Computed values

GeHfO8Si2 [C2/m, No. 12]
functional: SevenNet-0 (machine-learned potential)
softest optical mode frequency at q = 0 (negative if unstable): 104.1 cm⁻¹